Simulation summary

Within LDA, trigonal Ga2InYO6 (space group P-3m1, trigonal) (+1.5% biaxial strain in the (0001) plane) is found to have a conduction-band effective mass of 0.29 m_e.
trigonal ordered W0.5Mo0.5Se0.75Te1.25 (space group P3m1, trigonal) (-1.6% biaxial strain in the (0001) plane) was studied in LDA (remark: doubtful), where its conduction-band effective mass equals 0.73 m_e.